DFT results

We ran B3LYP-D4/C-PCM with 12 explicit outer waters on aqueous [Ga(C2H8N2)(OH)(H2O)3]²⁺ (octahedral, singlet, ligand bound by 2 amine N; ligand, in any protonation state: ethylenediamine) and found that its average bond distance between Ga and the amine N of the ligand is 2.078 Å, its Ga–O(H) bond length (avg.) is 1.920 Å, its mean gallium–oxygen distance for inner-sphere water ligands is 2.065 Å, its number of hydrogen bonds donated to outer-sphere water molecules is 7 and its H-bond count with outer waters (solute as acceptor) is 3.